- monoclinic La4PtAu2Pb (space group Cm): r2SCAN+rVV10+SOC density of states within about 0.4 eV of the Fermi energy 0.774 states/eV per atom
- orthorhombic HfPd6Zn5 (space group Cmmm): PBEsol density of states within about 0.4 eV of the Fermi energy 0.321 states/eV per atom, Hill shear modulus 59.51 GPa, Young's modulus (Voigt–Reuss–Hill average) 159.5 GPa, Poisson's ratio νH in the Hill approximation 0.340, longitudinal acoustic velocity (polycrystalline average) 4.724 km/s, transverse acoustic velocity vT in polycrystalline form 2.323 km/s
- AuCu5Sn3Bi3 (space group P3m1): HSE06 density of states within about 0.4 eV of the Fermi energy 0.346 states/eV per atom
- rhombohedral Pt5Pd3 (space group R-3m), neutral vacant Pt site (Va_{Pt}) (site 1 of 3), supercell of 32 atoms: SCAN density of states within about 0.4 eV of the Fermi energy 1.504 states/eV per atom
- triclinic Si6CSn4Ge (space group P1): r2SCAN+D3(BJ)-ATM density of states within about 0.4 eV of the Fermi energy 0.061 states/eV per atom
- trigonal TiNbMo (space group P3m1), substitutional Mn on the Mo site (Mn_{Mo}), substitution level 1/9: r2SCAN density of states within about 0.4 eV of the Fermi energy 1.049 states/eV per atom
- orthorhombic Ta4TiWMo10 (space group Cmmm): TM density of states within about 0.4 eV of the Fermi energy 0.605 states/eV per atom, formation energy referenced to the I4/mmm phases of Ta2TiMo5 and Ta2WMo5 -5.787 meV/atom
- orthorhombic RuNiPt4 (space group Amm2): r2SCAN density of states within about 0.4 eV of the Fermi energy 1.010 states/eV per atom, spin polarisation near the Fermi level -8.54 %, largest atomic spin magnetic moment 1.413 Bohr magnetons
- tetragonal Si7C3 (space group I-4m2): LDA density of states within about 0.4 eV of the Fermi energy 0.147 states/eV per atom
- tetragonal ScZr2Zn3 (space group P4/mmm): PBEsol density of states within about 0.4 eV of the Fermi energy 0.757 states/eV per atom
- cubic ScWF6 (space group Fm-3m), substitutional Ta on the W site (Ta_{W}), substitution level 1/4: PBEsol (remark: doubtful: a missing or small moment may come from starting with too little spin, or none) density of states within about 0.4 eV of the Fermi energy 0.879 states/eV per atom
- BaCa3Al8 (space group P3m1): PBEsol density of states within about 0.4 eV of the Fermi energy 0.504 states/eV per atom
- tetragonal BaAg3In4 (space group P4/mmm), substitutional Rb on the Ba site (Rb_{Ba}), substitution level 1/4: WC density of states within about 0.4 eV of the Fermi energy 0.425 states/eV per atom
- orthorhombic MoBiO4 (space group Pnc2): PBEsol (remark: doubtful: the average over energy may be far from the value at the Fermi level itself, and can even change the other way) density of states within about 0.4 eV of the Fermi energy 0.347 states/eV per atom
- tetragonal La5Cu4P4O4Cl2 (space group I4/mmm), neutral P antisite on the Cl site (P_{Cl}), supercell of 38 atoms: HISS (remark: doubtful: a missing or small moment may come from starting with too little spin, or none) density of states within about 0.4 eV of the Fermi energy 0.232 states/eV per atom
- LiY3 (space group P63/mmc): r2SCAN-L density of states within about 0.4 eV of the Fermi energy 1.606 states/eV per atom
- trigonal TiRuP (space group P31m), substitutional As on the P site (As_{P}) (next to 6 Ru and 3 Ti), substitution level 1/9: PBEsol density of states within about 0.4 eV of the Fermi energy 0.675 states/eV per atom
- orthorhombic Ti2VPtN (space group Cmmm): rMS-RPBEl (remark: doubtful: the average over energy may be far from the value at the Fermi level itself, and can even change the other way) density of states within about 0.4 eV of the Fermi energy 0.733 states/eV per atom
- tetragonal CaCo2Si2N (space group I4/mmm): r2SCAN density of states within about 0.4 eV of the Fermi energy 0.456 states/eV per atom
- Ni9Al3C (space group P4/mmm): r2SCAN+rVV10+SOC density of states within about 0.4 eV of the Fermi energy 0.577 states/eV per atom
- fcc iron (space group Fm-3m), Ag substitutional (Ag_{Fe}), substitution level 1/27: PBEsol (remark: doubtful) density of states within about 0.4 eV of the Fermi energy 1.389 states/eV per atom, spin polarisation near the Fermi level 1.21 %, net spin magnetic moment per cell 6.498 Bohr magnetons, largest atomic spin magnetic moment 1.345 Bohr magnetons
- cubic CaIrP (space group P2_13), substitutional Co on the Ir site (Co_{Ir}), substitution level 1/8: r2SCAN+rVV10 density of states within about 0.4 eV of the Fermi energy 0.250 states/eV per atom
- tetragonal Y4Ag (space group I4/m), neutral native Y interstitial (Y_{i}), supercell of 25 atoms: MS0 density of states within about 0.4 eV of the Fermi energy 1.245 states/eV per atom
- tetragonal SrCuGaSi2 (space group I-4m2), neutral Cu antisite on the Si site (Cu_{Si}), supercell of 25 atoms: r2SCAN density of states within about 0.4 eV of the Fermi energy 0.229 states/eV per atom
- cubic TiWMoAl (space group F-43m), neutral vacant Al site (Va_{Al}), supercell of 32 atoms: MVS density of states within about 0.4 eV of the Fermi energy 0.627 states/eV per atom
- orthorhombic BaIr2Sn2 (space group Cmme), substitutional Rh on the Ir site (Rh_{Ir}) (4-fold site), substitution level 1/12: LDA density of states within about 0.4 eV of the Fermi energy 0.634 states/eV per atom
- tetragonal ordered Ta0.875Nb0.125 (space group I4/mmm), substitutional Zr on the Ta site (Zr_{Ta}) (site 1 of 3), with 7.14% zirconium: PBEsol density of states within about 0.4 eV of the Fermi energy 1.368 states/eV per atom
- orthorhombic YIrZn (space group Cmcm): HSE12s density of states within about 0.4 eV of the Fermi energy 0.395 states/eV per atom
- trigonal InFe2Co9N3 (space group P-3m1): N12 density of states within about 0.4 eV of the Fermi energy 0.963 states/eV per atom, spin polarisation near the Fermi level -60.26 %, largest atomic spin magnetic moment 2.984 Bohr magnetons
- hexagonal TiIrGe (space group P-62c): r2SCAN density of states within about 0.4 eV of the Fermi energy 0.372 states/eV per atom
- tetragonal Sr2Zn4GeSi3 (space group P-4m2), substitutional Al on the Si site (Al_{Si}) (4-fold site), substitution level 1/12: r2SCAN (remark: doubtful) density of states within about 0.4 eV of the Fermi energy 0.180 states/eV per atom
- L12 Pt3Sn (space group Pm-3m): HSE12s density of states within about 0.4 eV of the Fermi energy 0.243 states/eV per atom